Computed values

H-covered Si(001)-2×1, with its top layer of Ge, reaction H* + H* → H2(g) (recombinative desorption) with one atom from each of two neighbouring top atoms that aren't dimerised (GeH-H and GeH-H), cell cross-section 2.36 nm² parallel to the surface
functional: r²SCAN+rVV10
zero-point correction to the activation barrier: -0.09 eV
zero-point correction to the reaction energy (to the separated products): -0.13 eV

3C-SiC (F-43m), La on C's site, with the pure elements as reservoirs
functional: rev-vdW-DF2 with HSE06 band edges
remark: not converged with the cell's size; an unsure finite-size correction; not checked against measurements
formation energy with Fermi level in mid gap: 9.96 eV
most stable charge with Fermi level in mid gap: 2 e